Computed values

[PBEsol] InGaTeS5 [P1] (remark: doubtful: it relaxed to a cell whose proportions differ from the given one's by over 8%): direction-averaged hole mass mh (harmonic mean) = 0.825 m_e, Hill shear modulus = 9.35 GPa, Hill Young's modulus EH = 23.42 GPa, largest normal-mode wavenumber at the simulation cell's Brillouin-zone center = 373.3 cm^-1, enthalpy of mixing ΔH_mix from the P1 end members In₂TeS₅ and Ga₂TeS₅ = 1.457 meV per atom, ν (Hill average) = 0.252
[r2SCAN+D3(BJ)] SbAt₃ [R-3, rhombohedral], ultrathin sheet, 1 layer: direction-averaged hole mass mh (harmonic mean) = 1.089 m_e
[r2SCAN] KBaSb [P63/mmc]: direction-averaged hole mass mh (harmonic mean) = 0.208 m_e
[PBEsol] MnPtS₂O₈ [C2/m, monoclinic] (remark: doubtful): direction-averaged hole mass mh (harmonic mean) = 3.726 m_e
[PBEsol] Sn₄S₇O [R3m, rhombohedral] (remark: doubtful): direction-averaged hole mass mh (harmonic mean) = 0.961 m_e
[r2SCAN+rVV10] BaPtTeO6 [P312] (remark: doubtful): direction-averaged hole mass mh (harmonic mean) = 3.756 m_e
[PBEsol] BaAuBiSe₃ [P2₁/m, monoclinic]: direction-averaged hole mass mh (harmonic mean) = 1.185 m_e, Hill shear modulus = 20.16 GPa, Hill Young's modulus EH = 51.88 GPa, ν (Hill average) = 0.287, longitudinal wave velocity of the polycrystalline aggregate = 2.950 km/s, polycrystalline transverse sound velocity = 1.613 km/s
[PBEsol] SrCa2Te3 [P-3m1]: direction-averaged hole mass mh (harmonic mean) = 0.311 m_e, Hill shear modulus = 24.05 GPa, Hill Young's modulus EH = 59.82 GPa, stiffness matrix element C11 = 68.91 GPa, stiffness matrix element C12 = 20.27 GPa
[TASK] ordered Mg₀.₂₅Cd₀.₅Zn₀.₂₅Te [Cm, monoclinic]: direction-averaged hole mass mh (harmonic mean) = 0.364 m_e
[PBEsol] ZrW2O8 [C2/m] (remark: doubtful): direction-averaged hole mass mh (harmonic mean) = 3.410 m_e
[r2SCAN] Ge2PtS2Te2 [C2/m]: direction-averaged hole mass mh (harmonic mean) = 0.470 m_e
[LDA] ordered PbSn₃Se₂.₅S₁.₅ [Cm, monoclinic]: direction-averaged hole mass mh (harmonic mean) = 0.190 m_e
[vdW-DF2] ordered CsCuCdSe₁.₅S₀.₅ [Cm, monoclinic] (remark: doubtful): direction-averaged hole mass mh (harmonic mean) = 1.109 m_e
[r2SCAN] Cu2Ga6As3PTe4 [Fmm2]: direction-averaged hole mass mh (harmonic mean) = 0.138 m_e, enthalpy of mixing ΔH_mix from the P-4m2 end members CuGa₃As₂Te₂ and CuGa₃P₂Te₂ = 0.824 meV per atom
[TPSS] ordered Mg₁.₅Hg₀.₅OS [C2, monoclinic] (remark: doubtful): direction-averaged hole mass mh (harmonic mean) = 3.332 m_e
[HSE06] ordered Zn₀.₂₅Hg₀.₇₅Se [Cm, monoclinic]: direction-averaged hole mass mh (harmonic mean) = 0.104 m_e, enthalpy of mixing ΔH_mix from the P63mc end members ZnSe and HgSe = 15.81 meV per atom
[r2SCAN] ordered K₀.₄Li₀.₆Br [C2/m, monoclinic]: direction-averaged hole mass mh (harmonic mean) = 1.241 m_e
[PBEsol] ordered Cs₀.₅Rb₁.₅Te₀.₅S₀.₅Se₂ [Cm, monoclinic]: direction-averaged hole mass mh (harmonic mean) = 1.646 m_e, enthalpy of mixing ΔH_mix from the Cm end members Rb₄TeSSe₄ and Cs₄TeSSe₄ = -0.280 meV per atom
[PBEsol] stannite copper cadmium germanium sulfide: direction-averaged hole mass mh (harmonic mean) = 0.211 m_e, Hill shear modulus = 29.08 GPa, Hill Young's modulus EH = 77.88 GPa, stiffness matrix element C11 = 106.6 GPa, stiffness matrix element C12 = 72.44 GPa
[r2SCAN] ordered Sr₀.₅Ca₀.₅TiO₃ [I-42m, tetragonal] (remark: doubtful): direction-averaged hole mass mh (harmonic mean) = 1.766 m_e
[r2SCAN] ordered BaCaSnAs₁.₅P₀.₅ [Cm, monoclinic]: direction-averaged hole mass mh (harmonic mean) = 0.326 m_e, enthalpy of mixing ΔH_mix from the Cmc21 end members BaCaSnAs₂ and BaCaSnP₂ = 6.709 meV per atom
[MS-B86bl] ZrTeS4 [C2/m], sheet, 3 layers: direction-averaged hole mass mh (harmonic mean) = 0.271 m_e
[rev-vdW-DF2] indium monosulfide [Cmcm, orthorhombic]: direction-averaged hole mass mh (harmonic mean) = 0.199 m_e
[LDA] Ga₂SiSe [I-42d, tetragonal]: direction-averaged hole mass mh (harmonic mean) = 0.146 m_e